We ran DFT-r2SCAN on AuCu6Pd5 in No. 65 and found that its Pd–Cu nearest-neighbor distance is 2.57 Å and its Cu–Au nearest-neighbor distance is 2.61 Å.